[r2SCAN+D3(BJ)] Ta2Se in P4/nmm, #129, (001) in-plane biaxial strain of -3%: strain along the (001) plane normal = 3.089 %
[DFT (LDA)] K3AsP2 in C2/c, #15, under uniaxial strain of +1.6% in the [100] direction: calculated lowest direct band-gap energy E_dir = 0.641 eV
[PBEsol+D3(BJ)] Rb2AgTlF6 in C2/m: calculated band-gap energy = 0.93 eV
[DFT-PBEsol] lithium barium orthosilicate in I-42m, #121, (100) in-plane biaxial strain of -2% (remark: doubtful): hole eff. mass (directional harmonic avg.) = 1.141 m_0